First-principles data

crystal	space group	case	theory	result
Mn2SnPb3	Fmm2, No. 42	-	PBEsol+DMFT	largest long-lived d-shell local moment in the paramagnetic state 3.103 μ_B; largest instantaneous d-shell magnetic moment 3.348 μ_B
Co3Si4	C2/m	-	SG4	near-Fermi-level density of states (DOS, window half-width ≈ 0.4 eV) 0.753 states/eV per atom
ZrGeO4	I41/amd, No. 141	-	rigid-ion Morse (force field)	polycrystalline shear modulus in the Voigt-Reuss-Hill approximation 73.34 GPa; Young's modulus (Voigt–Reuss–Hill average) 199.2 GPa; C11 426.8 GPa; C12 164.8 GPa; C13 132.4 GPa; C33 394.1 GPa
Ta2Nb10Sn3As	Pmmm, No. 47	magnesium dopant on a tin site (Mg_Sn) (next to 10 Nb and 2 Ta), substitution level 1/6	optB88-vdW	near-Fermi-level density of states (DOS, window half-width ≈ 0.4 eV) 1.058 states/eV per atom